Calculated properties

formula & symmetry & case & method & remark & result \\
\hline
thallium bismuth selenide TlBiSe2 & R3m & - & evGW0@r2SCAN & - & computed direct gap E_g,dir 0.902 eV \\
ZnCu2GeTe3S & Cm & - & SevenNet-0 (machine-learned potential) & - & VRH shear modulus G 11.58 GPa; modulus of elasticity (Hill average) 32.34 GPa; frequency of the highest optical mode at Γ in the computed cell 276.9 cm^-1; energy of mixing ΔE_mix (reference states: Cu2ZnGeTe4 and Cu2ZnGeS4, both in space group I-42m) 25.97 meV/atom; Hill-averaged Poisson ratio 0.396; v_L (polycrystal) 3.488 km s⁻¹ \\
fluorite-type Al2Pt & Fm-3m & uniaxial strain ε = +1.2% along [111] & DFT-PBEsol & - & min. optical phonon freq. at Γ (imag. as negative) 233.1 cm^-1 \\
ordered Zr2In0.5Al0.5 & P-6m2 & - & DFT-HSE06 & - & ΔH_f -0.35 eV/atom \\
pyrite-type GeN2 & - & under 5 GPa & AM05 & - & direction-averaged optical dielectric constant 7.004; static refractive index n(0) averaged over directions 2.647; optical anisotropy Δn (n_e − n_o) 0.000 \\
tungsten hafnium niobium oxide WHfNbO6 & P312 & lattice fixed to that of WHfTiO6 & PBEsol+DMFT & - & largest paramagnetic-state d-shell local moment at long times 0.528 μB; maximum instantaneous local moment of a d shell 1.591 μB; quasiparticle mass enhancement 1/Z 1.226 \\
ScPtPdIn intermetallic & F-43m & (111)-plane biaxial strain: -3.6% & MACE-MPA-0 (machine-learned potential) & - & min. optical phonon freq. at Γ (imag. as negative) 67.33 cm^-1 \\
Al6AsPS4 & C2/m & - & DFT-r2SCAN & without LO-TO splitting & highest phonon wavenumber at q = 0 (without LO–TO splitting) 360 cm^-1 \\
AlZnBO4 & I-4 & - & vdW-DF3-opt1 & - & atomic volume 10.2 Å^3/atom \\
CrIr3 & Pm-3m & - & GW (G0W0 from PBEsol) & - & computed energy gap 0.00 eV \\
Ti4GaSiC2 & P-6m2 & - & DFT-PBEsol & without LO-TO splitting & highest phonon wavenumber at q = 0 (without LO–TO splitting) 658 cm^-1 \\
La6As2SbBi3 & C2/m & - & LAK & - & density of states within about 0.4 eV of the Fermi energy 0.144 states/eV per atom \\
lithium iridium oxide LiIrO2 & P-3m1 & - & DFT-r2SCAN & - & min. optical phonon freq. at Γ (imag. as negative) -175.6 cm^-1; direction-averaged optical dielectric constant 5.572; static refractive index n(0) averaged over directions 2.361; optical anisotropy Δn (n_e − n_o) -0.590 \\
Tl2Al2TeSe3 & P3m1 & - & DFT-HSE06 & doubtful & computed direct gap E_g,dir 1.538 eV \\
WPtCd intermetallic & P4/nmm & (001)-plane biaxial strain: +1.5% & DFT-PBEsol & - & density of states within about 0.2 eV of the Fermi energy 0.495 states/eV per atom; total energy per atom referenced to zero strain 8.999 meV/atom; mean biaxial stress (tension positive) 5.213 GPa \\
wurtzite MgTe & - & - & DFT-HSE06 & - & min. optical phonon freq. at Γ (imag. as negative) 41.29 cm^-1 \\